First-principles data

* SnInNb6 (Pm-3, cubic), -1% uniaxial strain parallel to [001]: DFT-PBEsol volume 18.1 Å^3/atom
* PbCdSeTe (P3m1, trigonal), at 1.5 GPa: DFT (LDA) volume 30.2 Å^3/atom